First-principles data

clean (100) surface of TiN, one impact of a neutral 50 eV Ar atom, incident at 75° from the normal, on a line that passes 1.63 Å from N at the top and 1.45 Å from Ti 0.2 Å below the top, slab at 0 K, depths below the host's highest atom, negative above it | r²SCAN molecular dynamics (remark: one trajectory, not a mean) | distance from the projectile to its nearest atom (at 0.8 fs) 4.33 Å | distance from the projectile to its nearest atom (at 5 fs) 4.16 Å | distance from the projectile to its nearest atom (at 9.2 fs) 3.91 Å | distance from the projectile to its nearest atom (at 13.4 fs) 3.62 Å | distance from the projectile to its nearest atom (at 17.6 fs) 3.43 Å | distance from the projectile to its nearest atom (at 21.8 fs) 3.36 Å